Simulation summary

r²SCAN+rVV10 predicts that a (001) film of AlN (roughly 10 Å in thickness, outermost Al sites occupied by B) has a density of states within about 0.2 eV of the Fermi level of 0.095 states/eV per atom.
GGA-PBEsol gives the (112̄0) Mo₂N surface in #166 (t_film = 4.3 Å) a density of states within about 0.2 eV of the Fermi level of 0.850 states/eV per atom.
GGA-PBEsol predicts that W₃Mo₄ in #12 has a density of states within about 0.2 eV of the Fermi level of 0.565 states/eV per atom.
GGA-PBEsol predicts that the (010) surface of Ni3Sn3Bi in Cm (10.2 Å film) has a density of states within about 0.2 eV of the Fermi level of 0.586 states/eV per atom.
GGA-PBE predicts that the (001) MoPt2-type VNi₂ surface (t_film = 15.0 Å) has a density of states within about 0.2 eV of the Fermi level of 1.087 states/eV per atom.
r²SCAN predicts that Ti2GaAl in Pmmm has a density of states within about 0.2 eV of the Fermi level of 0.736 states/eV per atom and a mean Fermi velocity of 3.577 10⁵ m/s.
GGA-PBEsol predicts that the (100) W₂MoSi₆ surface in #12 (t_film = 11.8 Å) has a density of states within about 0.2 eV of the Fermi level of 0.337 states/eV per atom.
PBEsol+D3(BJ) gives the (100) AgAl surface in #10 (t_film = 8.6 Å) a density of states within about 0.2 eV of the Fermi level of 0.404 states/eV per atom.
DFT-LDA gives Zr5CN4 in I4/mmm a density of states within about 0.2 eV of the Fermi level of 0.303 states/eV per atom.
PW91 predicts that C49 HfSi₂ has a density of states within about 0.2 eV of the Fermi level of 0.238 states/eV per atom.
r²SCAN+SOC gives NbWSe₄ in #8 a density of states within about 0.2 eV of the Fermi level of 0.456 states/eV per atom.
r²SCAN gives the (101̄0) V₂AlC MAX phase surface (t_film = 5.0 Å) (remark: doubtful) a density of states within about 0.2 eV of the Fermi level of 0.590 states/eV per atom.
Experimentally, Fe0.5Ni0.5 (alloy, Fm-3m) has an ordered moment of 2.6 μB (for Fe, neutron diffraction and magnetometry). GGA-PBE gives NiFe in #166 a density of states within about 0.2 eV of the Fermi level of 0.891 states/eV per atom, a mean Fermi velocity of 3.499 10⁵ m/s, a spin polarisation near the Fermi level of -50.04 % and a largest spin moment on one atom of 2.417 μB.
r²SCAN gives the (100) surface of LaIrNiAs2 in P4/nmm (6.5 Å film) a density of states within about 0.2 eV of the Fermi level of 0.636 states/eV per atom.
GGA-PBEsol gives the (010) surface of Ti2HfCN2 in Immm (4.4 Å film) a density of states within about 0.2 eV of the Fermi level of 0.443 states/eV per atom.
GGA-PBE predicts that Ni2GeSi in P21/m has a density of states within about 0.2 eV of the Fermi level of 0.265 states/eV per atom.
GGA-PBEsol predicts that the (0001) surface of Zr3Al in P63/mmc (10.0 Å film) has a density of states within about 0.2 eV of the Fermi level of 1.514 states/eV per atom.
revPBE predicts that the (101̄0) beta-Nb₂N surface (t_film = 9.1 Å) has a density of states within about 0.2 eV of the Fermi level of 0.709 states/eV per atom.
revPBE gives a (10-10) film of AuSn (about 8 Å thick, with Ag for the outermost Sn) a density of states within about 0.2 eV of the Fermi level of 0.410 states/eV per atom.
GGA-PBEsol predicts that LaNi₂Ge₂ in #139 has a density of states within about 0.2 eV of the Fermi level of 0.786 states/eV per atom.
GGA-PBE gives the (100) W₂CoPtP₂ surface in #31 (t_film = 5.9 Å) a density of states within about 0.2 eV of the Fermi level of 0.857 states/eV per atom.
GGA-PBEsol predicts that a (001) film of NiCu₄ (approximately 11 Å thick, {311} in cubic notation) has a density of states within about 0.2 eV of the Fermi level of 0.513 states/eV per atom.
DFT-LDA predicts that the (001) GaBi surface in #129 (t_film = 9.4 Å) (remark: doubtful) has a density of states within about 0.2 eV of the Fermi level of 0.298 states/eV per atom.
r²SCAN gives the (110) C1b MnPtSb surface (t_film = 4.4 Å) a density of states within about 0.2 eV of the Fermi level of 0.696 states/eV per atom, a spin polarisation near the Fermi level of 33.91 % and a largest spin moment on one atom of 4.231 μB.
r²SCAN+rVV10 predicts that the (100) ordered PdSn₀.₅Ge₀.₅ surface in #31 (t_film = 7.1 Å) (remark: doubtful) has a density of states within about 0.2 eV of the Fermi level of 0.406 states/eV per atom.
DFT-LDA gives the (010) surface of RuIr5 in C2/m (4.0 Å film) (remark: doubtful) a density of states within about 0.2 eV of the Fermi level of 1.252 states/eV per atom.
optB88-vdW predicts that the (100) orthorhombic RuB₂ surface (t_film = 8.6 Å) has a density of states within about 0.2 eV of the Fermi level of 0.291 states/eV per atom.
GGA-PBEsol predicts that the (112̄0) TiAlO₃ surface in #161 (t_film = 7.4 Å) has a density of states within about 0.2 eV of the Fermi level of 0.362 states/eV per atom, a spin polarisation near the Fermi level of 99.83 % and a largest spin moment on one atom of 0.732 μB.
GGA-PBE predicts that the (101) MnSn₂ surface in #140 (t_film = 6.2 Å) has a density of states within about 0.2 eV of the Fermi level of 0.682 states/eV per atom, a spin polarisation near the Fermi level of -23.96 % and a largest spin moment on one atom of 3.430 μB.
GGA-PBEsol predicts that the (110) KMnFeAs₂ surface in #67 (t_film = 7.3 Å) has a density of states within about 0.2 eV of the Fermi level of 0.715 states/eV per atom, a spin polarisation near the Fermi level of -52.00 % and a largest spin moment on one atom of 2.708 μB.
DFT-LDA predicts that the (100) YNi₂B₂C surface in #139 (t_film = 5.3 Å) has a density of states within about 0.2 eV of the Fermi level of 0.488 states/eV per atom.
GGA-PBE predicts that the (100) CSi₂ surface in #44 (t_film = 4.8 Å) has a density of states within about 0.2 eV of the Fermi level of 0.527 states/eV per atom.